C$_{12}$H$_{10}$BrCuN$_{6}$ [P-1, no. 2] / r²SCAN+rVV10 / E$_{form}$: 0.02 eV/atom
Ca$_{2}$CuZn$_{2}$As$_{3}$ [P6$_{3}$/mmc, no. 194] / DFT-r2SCAN / hole eff. mass (ab plane): 0.21 m0 / effective mass of holes in the c direction: 1.5 m0
ZnInGaTe$_{3}$S [P1, no. 1] / r²SCAN+rVV10 / average Zn Bader charge: 0.67 e / average In Bader charge: 0.94 e / average Ga Bader charge: 0.85 e / average Te Bader charge: -0.52 e / average S Bader charge: -0.91 e
Fr$_{3}$PaTe$_{8}$ [I-42m, no. 121] / r²SCAN+rVV10 / volume: 45.3 Å^3/atom
NaSr$_{3}$Cl$_{7}$ [Cmcm, no. 63] / r²SCAN+rVV10 / calculated minimum direct band gap: 5.21 eV
XA-type Fe$_{2}$NiAl / DFT-r2SCAN / real part of the dielectric function at 633 nm: -1.8 / imaginary permittivity ε″ at 633 nm: 21
C$_{40}$H$_{24}$F$_{4}$N$_{2}$O$_{8}$Rh$_{2}$ [P-1, no. 2] / r²SCAN+rVV10 / first-neighbor distance r(H–C): 1.08 Å / first-neighbor distance r(C–O): 1.27 Å / first-neighbor distance r(C–F): 1.34 Å / first-neighbor distance r(N–C): 1.35 Å / d$_{NN}$(C–C): 1.37 Å / first-neighbor distance r(Rh–O): 2.03 Å
FePdBr6 [C2/m] / r²SCAN+U+rVV10 shifted to the HSE06 gap / index of refraction at 34° to the a-axis for a wavelength of 589 nm: 3.90 / refractive index (589 nm, 54° from c): 3.18 / refractive index n$_{b}$ at 589 nm: 3.64
SrCuCr$_{2}$O$_{8}$ [P-1, no. 2] / r²SCAN+U / E$_{form}$: -1.86 eV/atom
Ag$_{4}$Au$_{5}$In [P4/mmm, no. 123] / DFT-HSE06 / calculated band gap: 0.00 eV
Na3Fe2SnO6 [C2] / DFT-HSE06 / calculated band gap: 1.90 eV
FeRhAs4 [P2/m] / DFT-r2SCAN / Fe-3d N(E$_{F}$) per eV per Fe atom: 0.29 / Rh-4d N(E$_{F}$) per eV per Rh atom: 0.73 / As-4s N(E$_{F}$) per eV per As atom: 0.012 / As-4p N(E$_{F}$) per eV per As atom: 0.13